Computed values

Compound	Space group	Case	Theory	Remark	Result
ordered Sc0.5Al0.5N(110) slab	P4/mmm, no. 123	slab thickness = 4.3 Å	PBEsol	-	surface energy per unit area 1.24 J/m²
AgP2BiS6	-	Si on the P site (Si_P) (site 1 of 2) in a sheet, on 1 of 6 sublattice sites	r2SCAN	doubtful: the moment doesn't fit the electron count, so bands are partly filled on this k-mesh	net spin magnetic moment per cell 0.500 μB; maximum local spin moment 0.041 μB
Na4PBr	R-3m, no. 166	Te on the Br site (Te_Br), on 1 of 4 sublattice sites	rev-vdW-DF2	doubtful	calculated widest DOS gap near the Fermi level EF 0.281 eV
BiSbTe3	P2/m, no. 10	-	r2SCAN+D3(BJ)	-	V/N 33.9 Å³ per atom
ordered Sn0.2Si0.8C	P3m1, no. 156	Ga on the Sn site (Ga_Sn), on 1 of 7 sublattice sites	PBE	-	a-axis length 3.178 Å; lattice constant c 13.13 Å; doped-site bond distance d_avg, averaged over the 4 nearest neighbours 2.002 Å; change in cell volume per atom -1.019 %
Zr3C	P6_322, no. 182	-	PBE	doubtful: it includes the strain energy of another functional's geometry	ΔEf -0.42 eV atom⁻¹
MgZnO2	P4/mmm	-	PBEsol	-	V/N 9.6 Å³ per atom
Al2ScInO6	P2_1/c, no. 14	-	PBE	-	V/N 11.3 Å³ per atom
KO4Cl(001) slab	Pnma, no. 62	slab thickness = 7.4 Å	PBE	-	valence band maximum below the vacuum level 7.45 eV
Ru3Sb	Pm-3m, no. 221	-	r2SCAN	-	a-axis length 3.923 Å
CdMnCl4	P2/m	sheet, 2 layers	r2SCAN+rVV10	-	maximum local spin moment 4.535 μB
GeSi3	R3m	(11-20) surface, 9.7 Å film, hydrogen-capped	SevenNet-l3i5 (machine-learned potential)	-	γ (relative to bulk and molecular H2) 0.217 J/m²
δ-MoN	P6_3mc, no. 186	neutral O in an interstitial position (O_i), 32-atom host supercell, N-rich regime	vdW-DF-C09	doubtful: it includes the strain energy of another functional's geometry	formation enthalpy 3.56 eV
Cu2Ni(110) slab	Fm-3m, no. 225	slab thickness = 7.5 Å	LDA	-	electron work function 5.17 eV
SnBaS2(010) slab	P2_1/c, no. 14	slab thickness = 6.2 Å	r2SCAN	-	surface energy per unit area 0.24 J/m²
Hg2Cd4S3Se3	P3m1, no. 156	neutral Li in an interstitial position (Li_i), 36-atom host supercell	PBE+D3(BJ)	doubtful	net spin magnetic moment per cell 0.462 μB; maximum local spin moment 0.061 μB